Relaxed structures from a DFT study of SiH2CH3 adsorbed on Si-terminated NbSi2(10-12) precovered with 9.1 Cl per nm²

They can include metastable forms and reference structures, such as a clean host or a free molecule. Learned potentials proposed many of the starting structures, and made any amorphous part.

A slab (CCl14H5Nb27Si61), relaxed in rev-vdW-DF2 with the first 45 atoms held:
108
Lattice="14.3393 0 0 -4.658 10.7008 0 0 0 25" pbc="T T F"
Si 10.837 1.617 6
Si 6.56 2.243 6.037
Si -0.275 5.184 6
Si 9.787 5.81 6.037
Si 2.952 8.751 6
Si -1.325 9.377 6.037
Si 13.782 0.504 6.487
Si 2.67 4.071 6.487
Si 5.897 7.638 6.487
Nb 8.364 0.541 6.881
Si 4.105 1.081 6.863
Nb 11.592 4.108 6.881
Si 7.332 4.648 6.863
Nb 0.479 7.674 6.881
Si 10.559 8.215 6.863
Nb 0.284 2.986 7.313
Nb 3.511 6.553 7.313
Nb 6.738 10.12 7.313
Nb 1.702 0.082 7.744
Nb 4.929 3.648 7.744
Nb 8.156 7.215 7.744
Si 9.119 3.031 7.763
Si -1.993 6.598 7.763
Si 1.234 10.165 7.763
Si 12.238 1.901 8.138
Si 1.126 5.468 8.138
Si 4.353 9.035 8.138
Si 6.803 2.023 8.588
Si 2.526 2.649 8.626
Si 10.03 5.59 8.588
Si 5.753 6.216 8.626
Si -1.082 9.157 8.588
Si 8.981 9.783 8.626
Si 9.748 0.911 9.076
Si -1.364 4.478 9.076
Si 1.863 8.045 9.076
Nb 4.331 0.947 9.47
Si 0.071 1.487 9.451
Nb 7.558 4.514 9.47
Si 3.298 5.054 9.451
Nb 10.785 8.081 9.47
Si 6.525 8.621 9.451
Nb 10.589 3.393 9.901
Nb -0.523 6.96 9.901
Nb 2.704 10.526 9.901
Nb 12.005 0.493 10.281
Nb 0.887 4.071 10.299
Si 8.331 7.016 10.313
Nb 4.129 7.593 10.281
Si 5.088 3.445 10.363
Si -2.777 10.605 10.388
Si 8.216 2.282 10.671
Si 11.419 5.835 10.713
Si 0.313 9.43 10.734
Si 12.859 3.109 11.236
Si 6.008 5.98 11.24
Si 1.723 6.646 11.199
Si 9.205 9.569 11.241
Si 4.958 10.211 11.217
Si 2.624 2.437 11.286
Si -2.14 8.487 11.619
Si 5.688 1.3 11.689
Si 8.952 4.952 11.737
Nb 0.248 1.35 12.017
Nb 3.555 5.012 11.974
Si -0.756 5.414 12.011
Nb 6.773 8.515 11.998
Si 10.48 1.83 12.058
Si 2.474 9.044 12.129
Nb 9.843 7.339 12.399
Nb 6.583 3.703 12.55
Nb 3.359 0.153 12.631
Si 12.271 0.259 12.819
Nb 7.952 0.892 12.796
Si 4.438 8.016 12.829
Nb 0.068 7.941 12.868
Nb 11.256 4.413 12.986
Si 4.187 2.792 13.059
Si 1.282 4.871 13.163
Si 8.98 3.148 13.311
Si 7.551 6.472 13.256
Si -3.747 9.917 13.318
Si -2.203 6.88 13.559
Si 1.145 10.194 13.721
Si 12.557 2.309 13.933
Si 0.65 2.87 14.097
Cl 3.963 6.392 14.141
Si 6.201 9.35 14.262
Cl 6.704 2.15 14.697
Cl 6.663 5.207 14.748
H -2.658 8.098 14.708
H -0.231 8.291 14.693
Si -1.504 9.23 14.709
Cl 3.437 1.725 14.805
Cl 1.052 6.417 14.801
Cl 9.307 0.046 14.869
Cl 9.191 7.087 14.871
Cl 9.709 3.834 15.154
Cl -2.034 5.498 15.261
Cl 9.83 10.147 15.305
Cl 1.617 9.908 15.783
Cl 12.156 1.724 15.939
Cl 0.825 3.041 16.169
Cl 6.59 8.706 16.18
C -1.48 9.497 16.581
H -0.961 10.427 16.843
H -0.945 8.658 17.048
H -2.511 9.533 16.952

A slab (CCl14H5Nb27Si61), relaxed in rev-vdW-DF2 with the first 45 atoms held:
108
Lattice="14.3393 0 0 -4.658 10.7008 0 0 0 25" pbc="T T F"
Si 10.837 1.617 6
Si 6.56 2.243 6.037
Si -0.275 5.184 6
Si 9.787 5.81 6.037
Si 2.952 8.751 6
Si -1.325 9.377 6.037
Si 13.782 0.504 6.487
Si 2.67 4.071 6.487
Si 5.897 7.638 6.487
Nb 8.364 0.541 6.881
Si 4.105 1.081 6.863
Nb 11.592 4.108 6.881
Si 7.332 4.648 6.863
Nb 0.479 7.674 6.881
Si 10.559 8.215 6.863
Nb 0.284 2.986 7.313
Nb 3.511 6.553 7.313
Nb 6.738 10.12 7.313
Nb 1.702 0.082 7.744
Nb 4.929 3.648 7.744
Nb 8.156 7.215 7.744
Si 9.119 3.031 7.763
Si -1.993 6.598 7.763
Si 1.234 10.165 7.763
Si 12.238 1.901 8.138
Si 1.126 5.468 8.138
Si 4.353 9.035 8.138
Si 6.803 2.023 8.588
Si 2.526 2.649 8.626
Si 10.03 5.59 8.588
Si 5.753 6.216 8.626
Si -1.082 9.157 8.588
Si 8.981 9.783 8.626
Si 9.748 0.911 9.076
Si -1.364 4.478 9.076
Si 1.863 8.045 9.076
Nb 4.331 0.947 9.47
Si 0.071 1.487 9.451
Nb 7.558 4.514 9.47
Si 3.298 5.054 9.451
Nb 10.785 8.081 9.47
Si 6.525 8.621 9.451
Nb 10.589 3.393 9.901
Nb -0.523 6.96 9.901
Nb 2.704 10.526 9.901
Nb 12.01 0.458 10.277
Si 5.103 3.476 10.346
Nb 0.896 4.062 10.293
Nb 4.113 7.641 10.294
Si -2.776 10.586 10.318
Si 8.318 7.023 10.364
Si 8.202 2.291 10.692
Si 11.45 5.846 10.674
Si 0.313 9.399 10.722
Si 12.844 3.081 11.224
Si 1.744 6.681 11.233
Si 4.943 10.208 11.22
Si 2.743 2.444 11.27
Si 5.857 6.022 11.284
Si 9.232 9.551 11.252
Si 5.75 1.367 11.633
Si 8.929 4.893 11.681
Si -2.168 8.52 11.748
Nb 0.318 1.384 12.002
Nb 3.487 4.946 12.009
Nb 6.778 8.572 11.985
Si 2.449 9.01 12.034
Si 10.357 1.886 12.104
Si -0.626 5.401 12.073
Nb 3.403 0.207 12.422
Nb 6.618 3.757 12.438
Nb 9.808 7.276 12.555
Nb 7.923 0.83 12.832
Si 12.331 0.864 12.828
Si 1.172 3.857 12.849
Nb 11.172 4.453 12.8
Nb 0.128 7.959 12.982
Si 7.397 6.329 13.081
Si 4.481 8.33 13.157
Si 4.187 2.781 13.274
Si -2.142 6.7 13.317
Si -3.557 10.053 13.274
Si 0.997 10.459 13.599
Si 9.007 3.061 13.661
Si 1.547 5.935 13.943
Si 3.961 6.322 14.191
Cl 7.166 9.963 14.153
Si -0.217 2.281 14.264
Cl 9.924 5.721 14.698
Cl 4.224 10.061 14.732
Cl 6.681 5.035 14.759
Cl 9.887 8.782 14.756
Cl 12.478 3.569 14.888
Cl -1.922 10.662 14.886
Cl 6.415 1.344 14.978
Cl -1.412 7.351 15.17
Cl 1.168 8.975 15.216
Cl 3.65 2.987 15.316
Cl 9.264 2.792 15.747
Cl 1.186 5.353 15.981
Cl 0.271 1.721 16.184
H 5.616 7.54 16.44
Si 4.329 6.765 16.492
H 3.253 7.705 16.923
H 5.287 4.631 17.388
C 4.496 5.331 17.691
H 3.552 4.776 17.778
H 4.754 5.74 18.68

A slab (CCl14H5Nb27Si61), relaxed in rev-vdW-DF2 with the first 45 atoms held:
108
Lattice="14.3393 0 0 -4.658 10.7008 0 0 0 25" pbc="T T F"
Si 10.837 1.617 6
Si 6.56 2.243 6.037
Si -0.275 5.184 6
Si 9.787 5.81 6.037
Si 2.952 8.751 6
Si -1.325 9.377 6.037
Si 13.782 0.504 6.487
Si 2.67 4.071 6.487
Si 5.897 7.638 6.487
Nb 8.364 0.541 6.881
Si 4.105 1.081 6.863
Nb 11.592 4.108 6.881
Si 7.332 4.648 6.863
Nb 0.479 7.674 6.881
Si 10.559 8.215 6.863
Nb 0.284 2.986 7.313
Nb 3.511 6.553 7.313
Nb 6.738 10.12 7.313
Nb 1.702 0.082 7.744
Nb 4.929 3.648 7.744
Nb 8.156 7.215 7.744
Si 9.119 3.031 7.763
Si -1.993 6.598 7.763
Si 1.234 10.165 7.763
Si 12.238 1.901 8.138
Si 1.126 5.468 8.138
Si 4.353 9.035 8.138
Si 6.803 2.023 8.588
Si 2.526 2.649 8.626
Si 10.03 5.59 8.588
Si 5.753 6.216 8.626
Si -1.082 9.157 8.588
Si 8.981 9.783 8.626
Si 9.748 0.911 9.076
Si -1.364 4.478 9.076
Si 1.863 8.045 9.076
Nb 4.331 0.947 9.47
Si 0.071 1.487 9.451
Nb 7.558 4.514 9.47
Si 3.298 5.054 9.451
Nb 10.785 8.081 9.47
Si 6.525 8.621 9.451
Nb 10.589 3.393 9.901
Nb -0.523 6.96 9.901
Nb 2.704 10.526 9.901
Nb 12.006 0.491 10.288
Nb 0.886 4.074 10.3
Si 8.336 7.02 10.318
Nb 4.126 7.596 10.28
Si -2.78 10.606 10.35
Si 5.093 3.448 10.363
Si 8.221 2.28 10.676
Si 11.419 5.834 10.716
Si 0.318 9.414 10.689
Si 12.862 3.116 11.237
Si 6.002 5.986 11.244
Si 1.72 6.663 11.216
Si 4.952 10.213 11.22
Si 2.619 2.448 11.294
Si 9.2 9.566 11.265
Si -2.135 8.5 11.637
Si 5.706 1.306 11.701
Si 8.949 4.955 11.743
Nb 0.247 1.356 12.012
Nb 3.551 5.008 11.983
Si -0.786 5.45 12.013
Nb 6.766 8.517 12.001
Si 10.485 1.828 12.07
Si 2.434 9.063 12.136
Nb 3.398 0.185 12.438
Nb 9.86 7.337 12.428
Nb 6.58 3.72 12.541
Si 12.283 0.241 12.827
Nb 7.954 0.895 12.811
Nb 0.039 7.97 12.841
Si 4.416 8.018 12.822
Nb 11.242 4.393 12.979
Si 4.172 2.761 13.073
Si 1.258 4.915 13.146
Si 8.973 3.144 13.309
Si 7.556 6.485 13.262
Si -3.695 9.91 13.288
Si -2.223 6.878 13.596
Si 1.128 10.183 13.774
Si 12.583 2.299 13.915
Si 0.697 2.888 14.071
Cl 3.944 6.391 14.148
Si 6.199 9.341 14.268
Cl 3.463 1.485 14.743
Cl 6.714 2.22 14.671
Cl 6.663 5.242 14.756
Cl 0.995 6.5 14.758
Cl 9.27 0.019 14.895
Cl 9.199 7.125 14.889
Cl -1.484 8.469 14.992
Cl 9.698 3.822 15.157
Cl -2.019 5.374 15.206
Cl -4.224 10.153 15.324
Cl 12.229 1.716 15.929
Cl 0.927 3.058 16.135
Cl 6.621 8.739 16.192
Si 1.397 10.073 16.187
H 3.193 8.297 16.264
H 6.773 0.59 16.66
H 0.024 10.129 16.776
C 2.333 8.591 16.88
H 1.688 7.716 17.02
H 2.717 8.9 17.865

A slab (CCl14H5Nb27Si61), relaxed in rev-vdW-DF2 with the first 45 atoms held:
108
Lattice="14.3393 0 0 -4.658 10.7008 0 0 0 25" pbc="T T F"
Si 10.837 1.617 6
Si 6.56 2.243 6.037
Si -0.275 5.184 6
Si 9.787 5.81 6.037
Si 2.952 8.751 6
Si -1.325 9.377 6.037
Si 13.782 0.504 6.487
Si 2.67 4.071 6.487
Si 5.897 7.638 6.487
Nb 8.364 0.541 6.881
Si 4.105 1.081 6.863
Nb 11.592 4.108 6.881
Si 7.332 4.648 6.863
Nb 0.479 7.674 6.881
Si 10.559 8.215 6.863
Nb 0.284 2.986 7.313
Nb 3.511 6.553 7.313
Nb 6.738 10.12 7.313
Nb 1.702 0.082 7.744
Nb 4.929 3.648 7.744
Nb 8.156 7.215 7.744
Si 9.119 3.031 7.763
Si -1.993 6.598 7.763
Si 1.234 10.165 7.763
Si 12.238 1.901 8.138
Si 1.126 5.468 8.138
Si 4.353 9.035 8.138
Si 6.803 2.023 8.588
Si 2.526 2.649 8.626
Si 10.03 5.59 8.588
Si 5.753 6.216 8.626
Si -1.082 9.157 8.588
Si 8.981 9.783 8.626
Si 9.748 0.911 9.076
Si -1.364 4.478 9.076
Si 1.863 8.045 9.076
Nb 4.331 0.947 9.47
Si 0.071 1.487 9.451
Nb 7.558 4.514 9.47
Si 3.298 5.054 9.451
Nb 10.785 8.081 9.47
Si 6.525 8.621 9.451
Nb 10.589 3.393 9.901
Nb -0.523 6.96 9.901
Nb 2.704 10.526 9.901
Nb 12.005 0.493 10.281
Nb 0.887 4.071 10.298
Si 8.331 7.016 10.313
Nb 4.129 7.593 10.281
Si 5.088 3.445 10.363
Si -2.777 10.605 10.388
Si 8.216 2.282 10.671
Si 11.419 5.835 10.713
Si 0.313 9.43 10.733
Si 12.859 3.109 11.236
Si 6.008 5.981 11.24
Si 1.723 6.647 11.199
Si 9.205 9.569 11.241
Si 4.957 10.211 11.217
Si 2.624 2.437 11.287
Si -2.14 8.487 11.619
Si 5.687 1.3 11.689
Si 8.951 4.952 11.737
Nb 0.248 1.35 12.017
Nb 3.555 5.012 11.974
Si -0.756 5.413 12.011
Nb 6.773 8.515 11.997
Si 10.48 1.829 12.059
Si 2.474 9.045 12.13
Nb 9.842 7.339 12.398
Nb 6.583 3.703 12.55
Nb 3.359 0.153 12.63
Si 12.271 0.259 12.819
Nb 7.952 0.892 12.796
Si 4.438 8.016 12.829
Nb 0.068 7.941 12.868
Nb 11.256 4.413 12.986
Si 4.187 2.792 13.06
Si 1.282 4.874 13.163
Si 8.98 3.148 13.311
Si 7.551 6.473 13.256
Si -3.747 9.918 13.318
Si -2.203 6.878 13.557
Si 1.142 10.196 13.72
Si 12.558 2.31 13.932
Si 0.65 2.872 14.096
Cl 3.964 6.392 14.141
Si 6.202 9.351 14.262
Cl 6.705 2.152 14.696
Cl 6.665 5.208 14.748
H -2.661 8.098 14.702
H -0.231 8.29 14.692
Si -1.505 9.228 14.709
Cl 3.437 1.723 14.805
Cl 1.053 6.419 14.802
Cl 9.304 0.043 14.87
Cl 9.192 7.088 14.871
Cl 9.71 3.834 15.154
Cl -2.034 5.498 15.261
Cl 9.836 10.148 15.308
Cl 1.602 9.919 15.786
Cl 12.156 1.723 15.938
Cl 0.825 3.044 16.168
Cl 6.592 8.708 16.179
C -1.486 9.484 16.583
H -1.034 10.448 16.848
H -0.889 8.682 17.041
H -2.514 9.445 16.959

A slab (CCl14H5Nb27Si61), relaxed in rev-vdW-DF2 with the first 45 atoms held:
108
Lattice="14.3393 0 0 -4.658 10.7008 0 0 0 25" pbc="T T F"
Si 10.837 1.617 6
Si 6.56 2.243 6.037
Si -0.275 5.184 6
Si 9.787 5.81 6.037
Si 2.952 8.751 6
Si -1.325 9.377 6.037
Si 13.782 0.504 6.487
Si 2.67 4.071 6.487
Si 5.897 7.638 6.487
Nb 8.364 0.541 6.881
Si 4.105 1.081 6.863
Nb 11.592 4.108 6.881
Si 7.332 4.648 6.863
Nb 0.479 7.674 6.881
Si 10.559 8.215 6.863
Nb 0.284 2.986 7.313
Nb 3.511 6.553 7.313
Nb 6.738 10.12 7.313
Nb 1.702 0.082 7.744
Nb 4.929 3.648 7.744
Nb 8.156 7.215 7.744
Si 9.119 3.031 7.763
Si -1.993 6.598 7.763
Si 1.234 10.165 7.763
Si 12.238 1.901 8.138
Si 1.126 5.468 8.138
Si 4.353 9.035 8.138
Si 6.803 2.023 8.588
Si 2.526 2.649 8.626
Si 10.03 5.59 8.588
Si 5.753 6.216 8.626
Si -1.082 9.157 8.588
Si 8.981 9.783 8.626
Si 9.748 0.911 9.076
Si -1.364 4.478 9.076
Si 1.863 8.045 9.076
Nb 4.331 0.947 9.47
Si 0.071 1.487 9.451
Nb 7.558 4.514 9.47
Si 3.298 5.054 9.451
Nb 10.785 8.081 9.47
Si 6.525 8.621 9.451
Nb 10.589 3.393 9.901
Nb -0.523 6.96 9.901
Nb 2.704 10.526 9.901
Nb 12 0.486 10.277
Nb 0.895 4.077 10.313
Si 8.331 6.985 10.317
Nb 4.121 7.595 10.277
Si 5.1 3.444 10.371
Si -2.759 10.609 10.39
Si 8.22 2.304 10.697
Si 11.43 5.854 10.678
Si 0.32 9.429 10.704
Si 12.873 3.102 11.213
Si 5.983 5.957 11.228
Si 1.714 6.656 11.219
Si 9.18 9.566 11.249
Si 4.953 10.23 11.234
Si 2.631 2.415 11.296
Si -2.168 8.458 11.636
Si 5.685 1.291 11.671
Si 8.914 4.896 11.803
Nb 0.251 1.353 12.016
Nb 3.543 5.011 11.986
Nb 6.76 8.51 11.982
Si 10.423 1.878 12.118
Si -0.754 5.453 12.062
Si 2.483 9.028 12.105
Nb 9.848 7.316 12.379
Nb 3.415 0.096 12.623
Nb 6.613 3.658 12.586
Si 12.249 0.321 12.819
Nb 7.966 0.958 12.823
Nb 11.244 4.437 12.831
Nb 0.037 8.024 12.831
Si 4.452 8.007 12.828
Si 4.191 2.791 13.069
Si 1.267 5.011 13.228
Si 7.504 6.444 13.235
Si -3.773 9.89 13.305
Si -2.155 6.778 13.563
Si 9.128 3.198 13.707
Si 1.239 10.214 13.709
Si 12.613 2.442 13.869
Si 0.694 2.927 14.062
Cl 3.908 6.426 14.164
Si 6.241 9.407 14.252
Cl 6.557 2.082 14.649
Cl 3.471 1.626 14.749
Cl 6.57 5.169 14.727
Cl -1.368 9.184 14.692
H 11.196 4.465 14.849
Cl 0.944 6.608 14.839
Cl 9.04 7.025 14.782
Cl 4.606 10.688 14.879
Cl 9.94 10.037 15.32
Si -2.477 5.706 15.581
Cl 9.106 3.316 15.822
Cl 1.565 9.857 15.77
Cl 12.181 1.794 15.851
Cl 0.993 2.797 16.127
Cl 6.68 8.802 16.173
H 10.702 6.21 16.354
H -0.282 4.838 16.534
C -1.248 5.196 16.884
H -1.718 4.425 17.515
H -1.093 6.098 17.498

A slab (Cl14Nb27Si60), relaxed in rev-vdW-DF2 with the first 45 atoms held:
101
Lattice="14.3393 0 0 -4.658 10.7008 0 0 0 25" pbc="T T F"
Si 10.837 1.617 6
Si 6.56 2.243 6.037
Si -0.275 5.184 6
Si 9.787 5.81 6.037
Si 2.952 8.751 6
Si -1.325 9.377 6.037
Si 13.782 0.504 6.487
Si 2.67 4.071 6.487
Si 5.897 7.638 6.487
Nb 8.364 0.541 6.881
Si 4.105 1.081 6.863
Nb 11.592 4.108 6.881
Si 7.332 4.648 6.863
Nb 0.479 7.674 6.881
Si 10.559 8.215 6.863
Nb 0.284 2.986 7.313
Nb 3.511 6.553 7.313
Nb 6.738 10.12 7.313
Nb 1.702 0.082 7.744
Nb 4.929 3.648 7.744
Nb 8.156 7.215 7.744
Si 9.119 3.031 7.763
Si -1.993 6.598 7.763
Si 1.234 10.165 7.763
Si 12.238 1.901 8.138
Si 1.126 5.468 8.138
Si 4.353 9.035 8.138
Si 6.803 2.023 8.588
Si 2.526 2.649 8.626
Si 10.03 5.59 8.588
Si 5.753 6.216 8.626
Si -1.082 9.157 8.588
Si 8.981 9.783 8.626
Si 9.748 0.911 9.076
Si -1.364 4.478 9.076
Si 1.863 8.045 9.076
Nb 4.331 0.947 9.47
Si 0.071 1.487 9.451
Nb 7.558 4.514 9.47
Si 3.298 5.054 9.451
Nb 10.785 8.081 9.47
Si 6.525 8.621 9.451
Nb 10.589 3.393 9.901
Nb -0.523 6.96 9.901
Nb 2.704 10.526 9.901
Nb 11.999 0.458 10.286
Si 5.098 3.441 10.323
Nb 0.904 4.058 10.321
Nb 4.127 7.631 10.338
Si -2.789 10.584 10.318
Si 8.341 7.014 10.363
Si 8.194 2.289 10.694
Si 11.448 5.843 10.681
Si 0.284 9.405 10.719
Si 5.948 5.955 11.147
Si 12.851 3.095 11.226
Si 1.735 6.667 11.189
Si 4.975 10.267 11.187
Si 2.719 2.43 11.268
Si 9.197 9.533 11.269
Si 5.736 1.364 11.611
Si 8.937 4.882 11.684
Si -2.172 8.517 11.751
Nb 0.305 1.381 12.004
Nb 3.507 4.941 11.959
Nb 6.708 8.524 12.034
Si 2.417 9.027 12.011
Si 10.35 1.902 12.109
Si -0.609 5.392 12.08
Nb 3.378 0.208 12.429
Nb 6.585 3.77 12.43
Nb 9.803 7.267 12.579
Si 12.34 0.925 12.845
Nb 11.172 4.448 12.816
Nb 7.893 0.867 12.864
Si 1.19 3.969 12.943
Si 4.554 6.985 13.024
Nb 0.179 7.964 12.995
Si 7.356 6.295 13.105
Si 4.176 2.767 13.248
Si -2.117 6.693 13.317
Si 4.431 9.197 13.293
Si -3.577 10.046 13.265
Si 0.947 10.512 13.599
Si 8.971 3.124 13.671
Si 1.919 6.153 13.792
Cl 7.217 9.956 14.173
Si -0.097 2.407 14.275
Cl 9.912 5.734 14.701
Cl 6.565 5.079 14.772
Cl 9.933 8.77 14.777
Cl 6.353 1.431 14.948
Cl 12.448 3.522 14.902
Cl -1.904 10.655 14.901
Cl 4.304 10.393 15.07
Cl -1.279 7.25 15.171
Cl 1.222 9.033 15.189
Cl 3.638 3.033 15.271
Cl 9.177 2.917 15.776
Cl 2.268 5.987 15.863
Cl 0.454 1.96 16.21
